BAlN2 in Pca21 by TPSS => hole conductivity effective mass (directional harmonic mean) 0.643 mₑ
ordered In0.2Ga0.8N in Cm, at 6 GPa by r²SCAN+rVV10 => hole conductivity effective mass (directional harmonic mean) 0.376 mₑ
C4H6O2 in Fdd2, at 2 GPa by r²SCAN+D3(BJ) (remark: doubtful) => hole conductivity effective mass (directional harmonic mean) 3.998 mₑ
BiNbO4 in P2/c by r2SCAN => hole conductivity effective mass (directional harmonic mean) 0.892 mₑ
rhombohedral KNbO3 in R3m, +2.25% shear strain between [11-20] and [1-100] by r2SCAN (remark: doubtful) => hole conductivity effective mass (directional harmonic mean) 1.550 mₑ
Cu2HPS4 in P1 by TASK (remark: doubtful) => hole conductivity effective mass (directional harmonic mean) 0.829 mₑ
Ca2Nb2O7 in C2/m by rSCAN (remark: doubtful) => hole conductivity effective mass (directional harmonic mean) 1.855 mₑ
C9H3Cl2NO2S in C2/c, at 1.5 GPa by LDA (remark: doubtful) => hole conductivity effective mass (directional harmonic mean) 5.975 mₑ
chalcopyrite ZnSiAs2 in I-42d by r2SCAN => hole conductivity effective mass (directional harmonic mean) 0.193 mₑ
As2S2Se in R3m, (0001) plane strained biaxially by -0.5% by HLE17 (remark: doubtful) => hole conductivity effective mass (directional harmonic mean) 0.599 mₑ
Rb2KNF6 in Fm-3m by PBEsol => hole conductivity effective mass (directional harmonic mean) 1.981 mₑ, Voigt–Reuss–Hill shear modulus 17.53 GPa, Hill Young's modulus EH 46.08 GPa, C11 87.15 GPa, C12 18.52 GPa
RbKH2S2O6 in P1, uniaxially strained by +1.5% along [001] by r2SCAN (remark: doubtful) => hole conductivity effective mass (directional harmonic mean) 4.467 mₑ
Ba4Hf3O10 in I4/mmm by mBJ (remark: doubtful) => hole conductivity effective mass (directional harmonic mean) 1.716 mₑ
C7H10O5 in P1 by r2SCAN (remark: doubtful) => hole conductivity effective mass (directional harmonic mean) 6.993 mₑ
ordered SnSe0.5Te0.5 in Cm, under uniaxial strain of +1% in the [100] direction, other dimensions fixed by MS0 (remark: doubtful: the gap is so narrow that the bands may be inverted) => hole conductivity effective mass (directional harmonic mean) 0.161 mₑ
RbAg2PS4 in I-42m by PBEsol => hole conductivity effective mass (directional harmonic mean) 0.588 mₑ, Voigt–Reuss–Hill shear modulus 14.16 GPa, Hill Young's modulus EH 38.48 GPa, C11 75.52 GPa, C12 58.25 GPa
Si2H8N2 in P21/c, at 2 GPa by rVV10 (remark: doubtful) => hole conductivity effective mass (directional harmonic mean) 2.034 mₑ
TlNbO4 in P2/c by r2SCAN (remark: doubtful) => hole conductivity effective mass (directional harmonic mean) 1.395 mₑ
Cd7HgSe7Te in P3m1 by r2SCAN (remark: doubtful: the gap is so narrow that the bands may be inverted) => hole conductivity effective mass (directional harmonic mean) 0.286 mₑ
S in P21/c, (010) plane strained biaxially by +1% by r²SCAN+D3(BJ) (remark: doubtful) => hole conductivity effective mass (directional harmonic mean) 1.555 mₑ
InTaO4 in Cmcm, -2.4% biaxial strain in the (001) plane, other dimensions held by AM05 => hole conductivity effective mass (directional harmonic mean) 1.414 mₑ
KZnN3O6 in R3 by BEEF-vdW (remark: doubtful) => hole conductivity effective mass (directional harmonic mean) 1.838 mₑ
C3H9ClSi in P21/m, at 2 GPa by TM (remark: doubtful) => hole conductivity effective mass (directional harmonic mean) 1.680 mₑ
orthorhombic BeSiN2, (001) plane strained biaxially by -0.75% by rSCAN => hole conductivity effective mass (directional harmonic mean) 1.110 mₑ